crystal & case & functional & remark & result \\
\hline
Hf$_{0.5}$Zr$_{0.5}$O$_{2}$ in the tetragonal P42/nmc structure with Ca replacing 6.25% of the cations, charge-balanced by vacancies on 3.12% of the O sites & Hf$_{15}$Zr$_{15}$Ca$_{2}$O$_{62}$ SQS supercell, one configuration, matched to the polar phase's (001) plane at 0% biaxial strain, own lowest-energy orientation & r²SCAN+rVV10 & this method missed its lab check; the tetragonal cell is distorted, and is tetragonal only on average & mean static permittivity (at fixed strain) 32.3; static permittivity normal to the film (at fixed strain, with its fourfold axis in the film's plane) 37.2; lowest principal static permittivity (at fixed strain) 24.4; middle principal static permittivity (at fixed strain) 29.9; highest principal static permittivity (at fixed strain) 42.5 \\
one Li atom on free-standing monolayer h-BN with a single N vacancy & where it lands from above, in a periodic sheet of 71 atoms & r²SCAN+rVV10 & - & highest filled level relative to the vacuum (on the atom's side) -3.52 eV; lowest empty level relative to the vacuum (on the atom's side) -1.28 eV \\
amorphous InGaZnO$_{4}$ (a-InGaZnO$_{4}$) & Ga atom (bonded to 4 O; 3.30 Å from the defect) at an O vacancy holding one H (charge +1; as H on metal; the missing O was bonded to 1 Ga and 2 Zn; nearest metals Ga at 1.7 Å, Zn at 2.2 Å, Zn at 2.3 Å, Ga at 3.2 Å and Ga at 3.4 Å) & DFT (r2SCAN) & such values missed their lab check; a learned potential made the glass & quadrupole coupling C_Q of ⁷¹Ga 24.0 MHz; field-gradient asymmetry η 0.20 \\
gas-phase silylation Ru(EtCp)(dmpd) + SiH4 → Ru(EtCp)(SiH3) + Hdmpd & Hdmpd: 2,4-dimethyl-1,3-pentadiene, dmpd: 2,4-dimethylpentadienyl & transition-state theory with Eckart tunneling on PW6B95-D3(BJ)//ωB97X-D3(BJ) & not checked against measurements; in ωB97M-V at 300 °C it's limited by the products' separation, so only an upper bound & log10 of the rate constant in cm³ molecule⁻¹ s⁻¹ (100 °C, high-pressure limit) -34.4; log10 of the rate constant in cm³ molecule⁻¹ s⁻¹ (200 °C, high-pressure limit) -28.2; log10 of the rate constant in cm³ molecule⁻¹ s⁻¹ (300 °C, high-pressure limit) -24.1; log10 of the rate constant in cm³ molecule⁻¹ s⁻¹ (400 °C, high-pressure limit) -21.2 \\
OH-covered a-SiO$_{2}$ with 4.1 OH nm⁻² & reaction O-H* + O-GaEt2* → (O)2GaEt* + C2H6 (later ligand exchange; following O-H* + GaEt3 → O-GaEt2* + C2H6; the grafted Ga is bonded to one O and one OH of the surface), lateral cell area of 1.45 nm² & rev-vdW-DF2//r²SCAN+rVV10 & not checked against measurements; one patch of a glass that a learned potential made & reaction energy (to the separated products) -0.34 eV; reaction energy (to the adsorbed products, before desorption) -0.54 eV; desorption energy of the gaseous product 0.20 eV \\
breakup of surface-bound SiClN(CH$_{3}$)$_{2}$ into surface-bound SiN(CH$_{3}$)$_{2}$ and Cl fragments on (021)-oriented, Si-terminated C49 TiSi$_{2}$ (crystal axes chosen so that a < c < b) & - & optB88-vdW//rev-vdW-DF2 & the same calculation in rev-vdW-DF2 missed its lab check & activation barrier from the adsorbed reactant 0.55 eV \\
the gas-phase ligand exchange RhCl(CO)2 + AlH3 → RhH(CO)2 + AlH2Cl & - & transition-state theory with Eckart tunneling on CCSD(T)//ωB97X-D3(BJ) & not checked against measurements; in ωB97M-V at 300 °C it's limited by collisions, so only an upper bound; overstated, as the saddle lies below the reactants; the pair may be trapped as a complex; its basis overbinds saddles with such heavy atoms, so the barrier is probably too low & log10 of the rate constant in cm³ molecule⁻¹ s⁻¹ (100 °C, high-pressure limit) -9.4; log10 of the rate constant in cm³ molecule⁻¹ s⁻¹ (200 °C, high-pressure limit) -9.3; log10 of the rate constant in cm³ molecule⁻¹ s⁻¹ (300 °C, high-pressure limit) -9.3; log10 of the rate constant in cm³ molecule⁻¹ s⁻¹ (400 °C, high-pressure limit) -9.2 \\
gas-phase dissociative ionization e⁻ + SH(OiPr) → SH⁺ + OiPr + 2 e⁻ & - & ωB97M-V//ωB97X-D3(BJ) & not checked against measurements & thermochemical threshold energy at 0 K 13.01 eV \\